Formula & System & Method & Remark & Core-level N 1s binding-energy shift (relative to N bonded to 2 C and Si in gaseous SiH3(NiPr2)) [eV] \\
\hline
dehydrated a-SiO2 (strained, exposed Si sites, 1.4 free OH nm⁻²) & N atom (in C6H16NSi; bonded to 2 C and Si) of reacted SiH3(NiPr2) (split into C6H16NSi (on O) and H (on Si)), adsorption density 0.69 nm⁻² & HSE06 ΔSCF on r²SCAN+rVV10 geometries & not checked against measurements; one small patch, and a learned potential made the glass; the surface is metastable, as it has a lower form; other products may be lower & -0.09 \\